First-principles data

formula  symmetry  case  theory  remark  E_ads(S) from r2SCAN [eV]
Os-Ir compound Os2Ir  Cmcm  (130) surface, slab: large  r2SCAN  -  -2.60
palladium selenide PdSe  P4_2/m  (121) surface, slab: large  r2SCAN  -  -0.40
Ir-Cu compound IrCu3  Pnma  (010) surface, slab: large  r2SCAN  -  -1.92
Pd5Se2  C2/c  (310) surface, slab: large  r2SCAN  -  -0.37
scandium platinum germanide ScPt7Ge2  I4/mmm  (001) surface, slab: large  r2SCAN  -  -2.134
palladium selenide Pd4Se  P-42_1c  (112) surface, slab: large  r2SCAN  -  -1.61
U-Os-Al compound U2Os3Al  R-3m  (0001) surface, slab: large  r2SCAN  -  -2.87
Li-Ac-Cu compound Li2AcCu9  R-3m  (0001) surface, slab: large  r2SCAN  -  -2.43
Rh3CuAl2  P4/mmm  -  r2SCAN  −1.91 eV and −2.45 eV on other faces  -2.68
Hf-Os-Al compound Hf2Os3Al  R-3m  (11-20) surface, slab: large  r2SCAN  -  -2.85
strontium rhodium boride Sr3Rh8B6  Fmmm  -  r2SCAN  −2.45 eV on another face  -3.29
cobalt palladium telluride CoPd2Te2  Ibam  (010) surface, slab: large  r2SCAN  -  1.014